LDA predicts that BiCu₂SbS₄ in No. 31 (remark: doubtful: it includes the strain energy of another functional's geometry) has a ΔHf of -0.4 eV atom⁻¹. MACE-MPA-0 (machine-learned potential) predicts that GaCCl in No. 164 (remark: doubtful: it includes the strain energy of another functional's geometry) has a ΔHf of -0.1 eV atom⁻¹.